HfSn₂S₃Se₃, 2D sheet by DFT-r2SCAN → harmonic average of the effective mass of holes over crystal directions 0.275 m_e
wurtzite MgO in P63mc, on the lattice of ZnO by HSEsol → computed band gap 5.21 eV [measured: unstrained MgO (rocksalt, Fm-3m): band gap 7.5 eV (direct)]
Cu₄Cl₃Br in P3m1 by DFT-PBEsol → electron effective mass m* 0.18 m_e
AuBr in I4₁/amd, at 6 GPa by AM05 → harmonic average of the effective mass of holes over crystal directions 0.158 m_e
W3Ni in Pm-3m by DFT-PBE → computed band gap 0.00 eV
Ru₇Pt in Im3̄m by PET-OMat-S (machine-learned potential) → lowest zone-center optical phonon frequency (negative if imaginary) -237.2 cm^-1
Co₄BC in I422 by WC → computed band gap 0.00 eV
CoNiSe₂ in P3̄m1 by PET-OMat-S (machine-learned potential) → volume 15.0 A^3/atom
V₄Al₂CO in P3̄m1 by MACE-MPA-0 (machine-learned potential) → lowest zone-center optical phonon frequency (negative if imaginary) 103.2 cm^-1
HfZrTiN₃ in C2/m, +1% biaxial strain in the (001) plane by TPSS → density of states within about 0.4 eV of the Fermi energy 0.322 states/eV per atom
HfTi2VS8 in Pmmm, -2% biaxial strain in the (100) plane by DFT-PBE → maximum distance from Ti to its first-shell neighbors 2.551 angstrom, out-of-plane strain ε⊥ for the (100) orientation 2.088 %
SrTaNO2 in C2/m by r2SCAN+SOC → bulk elastic modulus 192 GPa
zinc blende SiC by BLYP (remark: doubtful: it includes the strain energy of another functional's geometry) → relative total energy (R3m phase taken as zero) -0.93 meV atom⁻¹
KRbH2 in P4/mmm by PET-OMat-S (machine-learned potential) → volume 21.9 A^3/atom
Fe₂CoPtB₄ in Pm by WC → density of states within about 0.2 eV of the Fermi energy 0.514 states/eV per atom, electron spin polarization in an energy window around EF -48.04 %, largest atomic spin magnetic moment 1.037 μ_B
ZrTiPd₂Sn₂ in P4̄m2, at 6 GPa by DFT-r2SCAN (remark: without LO-TO splitting) → highest phonon wavenumber at q = 0 (without LO–TO splitting) 243 cm^-1